DFT results

PBE run on LiCaMg2 (P4/mmm), +3.6% biaxial strain in the (001) plane (remark: doubtful) finished: E(ε) − E(0) = 8.793 meV/atom
PBE run on InAlPSb (Pmm2, no. 25), -1.5% equibiaxial strain in (010) finished: E(ε) − E(0) = 4.763 meV/atom, avg. in-plane stress (+ = tension) = -1.693 GPa